At the DFT-PBEsol level, an isolated Ir adatom on Pt(111) under 3% biaxial tensile strain (remark: functionals disagree on its spin) shows a distance to the nearest Pt atom (at the easiest hop's saddle) of 2.39 Å, a height above the clean surface's outermost atom (at the easiest hop's saddle) of 1.60 Å, a Bader charge (at the easiest hop's saddle) of 0.09 e and a magnitude of its Hirshfeld spin moment (at the easiest hop's saddle) of 0.94 μB.